compound	space group	case	method	VBM depth below vacuum [eV]
(010)-oriented Mg2ZnO3 surface	Cmmm, no. 65	6.4 Å thick	r2SCAN+rVV10	4.51